First-principles data

- CuGa3Yb [No. 12]: DFT (PBE) theoretical density 8.00 g cm⁻³, E_hull (compound itself excluded from the hull) 8 meV/atom, cohesion energy 3.02 eV per atom, electronic density of states at the Fermi level N(EF) 0.54 per eV per atom
- Ga2Sn3Ti15 [No. 160]: DFT (PBE) shear modulus 19 GPa, modulus of elasticity 54 GPa
- C7Cs2N10 [No. 1]: Slack's formula on r2SCAN+rVV10's elastic constants Slack-model lattice thermal conductivity κL at 300 K 0.2 W m⁻¹ K⁻¹
- O8PSr3Ta [No. 160]: r2SCAN+rVV10 formation energy from the elements -3.19 eV per atom
- Ba4CaMn2MoO12 [R3m]: r2SCAN+U mean atomic volume 14.4 Å³ per atom
- CsO2Rb [No. 20]: DFT (r2SCAN) magnetization M 0.00 μB per atom
- CrF6KPt [No. 216]: DFT (r2SCAN) formation energy from the elements -2.35 eV per atom
- Ag3Au2Ga5O10 [No. 160]: hybrid DFT (HSE06) theoretical energy band gap 0.75 eV
- LiCoPdF6 [R3]: r2SCAN+U theoretical energy band gap 0.96 eV
- UW4C4 [I4/m]: DFT (PBE) mean atomic volume 12.3 Å³ per atom
- Ca5I2Se4 [No. 164]: hybrid DFT (HSE06) theoretical energy band gap 3.19 eV
- CsO7P2Sb [No. 1]: DFT (r2SCAN) formation energy from the elements -2.17 eV per atom
- CaPd2AuAs [P4/nmm]: DFT (r2SCAN) theoretical density 9.06 g cm⁻³, cohesion energy 4.03 eV per atom, electronic density of states at the Fermi level N(EF) 0.33 per eV per atom
- Al3HTe4 [C2], no spin: hybrid DFT (HSE06) theoretical energy band gap 1.31 eV
- CrO6Sc3 [No. 148]: DFT (r2SCAN) theoretical density 4.14 g cm⁻³, E_hull (compound itself excluded from the hull) -6 meV/atom, cohesion energy 6.77 eV per atom
- MnTe2V [No. 166]: r2SCAN+rVV10 formation energy from the elements -0.52 eV per atom
- KAlF4 (potassium tetrafluoroaluminate) [No. 127]: DFT (r2SCAN) theoretical density 3.03 g cm⁻³, E_hull (compound itself excluded from the hull) -11 meV/atom, cohesion energy 4.97 eV per atom
- F6NbV [No. 194]: r2SCAN+U formation energy from the elements -3.11 eV per atom
- monoclinic iron(III) niobate [No. 13]: DFT (r2SCAN) formation energy from the elements -2.34 eV per atom
- I7NaO18 [No. 143]: r2SCAN+rVV10 mean atomic volume 14.9 Å³ per atom
- Mg2OsSi [No. 194]: DFT (r2SCAN) formation energy from the elements -0.27 eV per atom
- elpasolite F6NaRb2Sc: hybrid DFT (HSE06) theoretical energy band gap 9.38 eV
- Cr3Si-type GeV3: DFT (r2SCAN) theoretical density 7.05 g cm⁻³, cohesion energy 4.86 eV per atom, electronic density of states at the Fermi level N(EF) 1.31 per eV per atom
- K2NiO3 [No. 74]: r2SCAN+U mean atomic volume 14.1 Å³ per atom